DFT results

VIr<sub>2</sub>Ga (Fm-3m, No. 225) by LDA → heat of formation -0.3 eV/atom
ScZrSi<sub>2</sub>Bi<sub>2</sub> (P4mm, No. 99) by LDA → heat of formation -0.5 eV/atom
NbVW (Imma, No. 74) by PET-MAD-S 1.6 (machine-learned potential) → heat of formation 0.0 eV/atom
V<sub>2</sub>NSb (P6<sub>3</sub>/mmc, No. 194) by r2SCAN → heat of formation -0.6 eV/atom
Ru4RhAl5 (P4/m) by LDA (remark: doubtful: it includes the strain energy of another functional's geometry) → heat of formation -0.7 eV/atom
Sr<sub>3</sub>NF<sub>3</sub> (Pm-3m, No. 221) by PBEsol → heat of formation -2.7 eV/atom
ScIn<sub>2</sub>Al (P4/mmm, No. 123) by optB88-vdW → heat of formation -0.3 eV/atom
TiPdAuIn (F-43m, No. 216) by BEEF-vdW → heat of formation -0.4 eV/atom
FePdAl<sub>2</sub> (P4/mmm, No. 123) by LDA → heat of formation -0.7 eV/atom
Hf3NbC4 (Pm-3m) by LAK → heat of formation -1.0 eV/atom
Sb<sub>4</sub>Se<sub>4</sub>BrCl<sub>3</sub> (Cm, No. 8) by r2SCAN+D3(BJ)-ATM → heat of formation -0.6 eV/atom
Sr<sub>2</sub>Ag<sub>2</sub>S<sub>2</sub>Se (C2/m, No. 12) by PET-OMat-S (machine-learned potential) → heat of formation -1.2 eV/atom
InAl<sub>4</sub>PAs<sub>4</sub> (Imm2, No. 44) by r2SCAN → heat of formation -0.6 eV/atom
TlGaPAs (R3m) by PBEsol → heat of formation 0.0 eV/atom
WTiPd<sub>4</sub> (P4/mmm, No. 123) by PBEsol → heat of formation -0.3 eV/atom
WGaS<sub>4</sub> (C2/m, No. 12) by SevenNet-0 (machine-learned potential) → heat of formation -0.5 eV/atom